First-principles data

TaFe2Al [P4/mmm, no. 123], Pb-for-Al substitution, 1/8 substitution
functional: DFT-PBEsol
theoretical E_gap (HOMO-LUMO): 0.000 eV

YSc2AlN4 [C2/m, no. 12], neutral Sc vacancy, 32-atom supercell, elemental reference states
functional: SevenNet-l3i5 (machine-learned potential)
ΔE_f: 7.17 eV

Sc8C3NS3 [R-3m, no. 166]
functional: DFT (r2SCAN)
cell parameter a: 6.803 Å
lattice constant c: 17.54 Å

Mg4RhAg [P4/mmm, no. 123], Zn-for-Ag substitution, 1/4 substitution
functional: hybrid DFT (HSE06)
remark: doubtful: it includes the strain energy of another functional's geometry
substitution energy E_sub: 0.24 eV

CoTeI [C2/m, no. 12], free-standing 2D crystal, 1-layer-thick film
functional: r2SCAN+rVV10
enthalpy of formation: -0.21 eV atom⁻¹

MnGaGe [P4/nmm, no. 129], Ni-for-Ga substitution, 1/8 substitution
functional: PBEsol+DMFT
maximum PM-phase persistent d-shell moment: 2.138 Bohr magnetons
largest equal-time local magnetic moment of any d shell: 2.697 Bohr magnetons

W2B [I4/mcm, no. 140], (101) face, 5.4 Å thin film
functional: DFT (r2SCAN)
DOS within ~0.2 eV of E_F: 0.676 states/eV per atom

Zr2WMo3 [R-3m, no. 166]
functional: DFT (r2SCAN)
mean atomic volume: 18.4 A^3/atom

Zr2Ti3Ir [R-3m, no. 166]
functional: TM
DOS within ~0.4 eV of E_F: 1.161 states/eV per atom

Ag6AsPO8 [R3, no. 146]
functional: DFT (LDA)
reciprocal of the direction-averaged inverse hole effective mass: 1.970 m₀

D019 WIr3, In-for-W substitution, 1/6 substitution
functional: BLYP
remark: doubtful: it includes the strain energy of another functional's geometry
substitution energy E_sub: 1.29 eV

CuAl2-type FeGe2, Pb-for-Ge substitution, 1/16 substitution
functional: PBEsol+DMFT
maximum PM-phase persistent d-shell moment: 1.048 Bohr magnetons
largest equal-time local magnetic moment of any d shell: 1.956 Bohr magnetons

Cs2PbF6 [P-3m1, no. 164]
functional: HISS+SOC
theoretical min. direct gap: 6.831 eV

Zr2TaSe5Te [Cm, no. 8], free-standing 2D crystal, 1-layer-thick film
functional: HSE06+D3(BJ)
theoretical E_gap: 0.00 eV

Ca3Mg3In2 [P-62m, no. 189], (10-10) face, 20.8 Å thin film
functional: DFT-PBEsol
theoretical E_gap: 0.00 eV

W2Se3Te, free-standing 2D crystal
functional: HSE03
theoretical largest spacing between adjacent energy levels near the Fermi level: 0.248 eV
theoretical E_gap (HOMO-LUMO): 0.248 eV

CdI2-type TiTe2, Zr-for-Ti substitution, 1/9 substitution
functional: v2-sregTM
DOS within ~0.4 eV of E_F: 0.487 states/eV per atom

FrLiAg2S2 [C2/m, no. 12]
functional: DFT (r2SCAN)
enthalpy of formation: -0.75 eV atom⁻¹

La2AsSb [P63/mmc], (11-20) surface, 6.6 Å film
functional: hybrid DFT (HSE06)
theoretical min. direct gap: 0.467 eV

TaNbCN [P3m1, no. 156], Sb-for-Ta substitution (next to 6 C), 1/12 substitution
functional: hybrid DFT (HSE06)
substitution energy E_sub: 7.68 eV

TaCo2Te3 [P21/m, no. 11], free-standing 2D crystal, number of layers: 2
functional: r2SCAN+rVV10
mean distance to the closest neighbouring atom: 2.562 Å
geometric thickness (center to center of the outermost atoms): 10.88 Å
mean spacing of neighbouring layers: 6.984 Å

Al3B2As5 [Imm2, no. 44], (100) face, 5.6 Å thin film
functional: HISS
theoretical E_gap: 0.73 eV

Y3ScPt4Ag4 [Cm, no. 8]
functional: DFT (r2SCAN)
enthalpy of formation: -0.87 eV atom⁻¹

Au4Pd3 [Immm, no. 71]
functional: r2SCAN+SOC
DOS within ~0.4 eV of E_F: 0.627 states/eV per atom